Calculations on a 6-atom Cu cluster on Ir(111) (lowest flat-lying form) with r²SCAN+rVV10 yield a smallest Cu-Cu separation within the cluster of 2.52 angstrom, a d_min to surface Ir of 2.49 angstrom, a cluster charge by Bader (QTAIM) partitioning of 0.97 e, a Σm_Hirshfeld over the cluster atoms (spin only) of 0.0 Bohr magnetons and an E_adh (vs. isolated cluster at its as-adsorbed geometry, positive if bound) of 12.37 eV.

With r²SCAN+rVV10, we obtain for Cu_5 on the α-cristobalite SiO2(101) surface, surface F concentration 4.9 nm⁻² (most stable three-dimensional or standing geometry) a smallest Cu-Cu separation within the cluster of 2.30 angstrom, a d_min to surface O of 2.05 angstrom, a cluster charge by Bader (QTAIM) partitioning of 0.09 e, a Σm_Hirshfeld over the cluster atoms (spin only) of 1.0 Bohr magnetons and an E_adh (vs. isolated cluster at its as-adsorbed geometry, positive if bound) of 0.90 eV.

With r²SCAN+rVV10, we obtain for Cu3/Ru(0001) (most stable three-dimensional or standing geometry) (remark: the program warned about an electronic state) a smallest Cu-Cu separation within the cluster of 2.31 angstrom, a d_min to surface Ru of 2.50 angstrom, a cluster charge by Bader (QTAIM) partitioning of 0.09 e, a Σm_Hirshfeld over the cluster atoms (spin only) of 0.0 Bohr magnetons and an E_adh (vs. isolated cluster at its as-adsorbed geometry, positive if bound) of 5.94 eV.

With r²SCAN+rVV10, we obtain for Cu2/Pt(111) (energetically preferred flat adsorption geometry) (remark: the program warned about an electronic state) a smallest Cu-Cu separation within the cluster of 2.54 angstrom, a d_min to surface Pt of 2.46 angstrom, a cluster charge by Bader (QTAIM) partitioning of 0.62 e, a Σm_Hirshfeld over the cluster atoms (spin only) of 0.0 Bohr magnetons and an E_adh (vs. isolated cluster at its as-adsorbed geometry, positive if bound) of 5.67 eV.

With r²SCAN+rVV10, we obtain for Cu_3 cluster on Si(100)-(2×1) with F on both dimer atoms, one apiece (lowest-energy isomer located, incl. any surface reaction) (remark: an atom lies within the surface; it reacts with the surface, and a lower structure may well be missing) a smallest Cu-Cu separation within the cluster of 2.33 angstrom, a d_min to surface F of 2.12 angstrom, a Σm_Hirshfeld over the cluster atoms (spin only) of 0.3 Bohr magnetons and an E_adh (vs. isolated cluster at its as-adsorbed geometry, positive if bound) of 5.13 eV.

Calculations on Cu_5 on clean W-terminated WC(0001) (most stable three-dimensional or standing geometry) with r²SCAN+rVV10 yield a smallest Cu-Cu separation within the cluster of 2.35 angstrom, a d_min to surface W of 2.43 angstrom, a cluster charge by Bader (QTAIM) partitioning of -0.97 e, a Σm_Hirshfeld over the cluster atoms (spin only) of 0.0 Bohr magnetons and an E_adh (vs. isolated cluster at its as-adsorbed geometry, positive if bound) of 10.68 eV.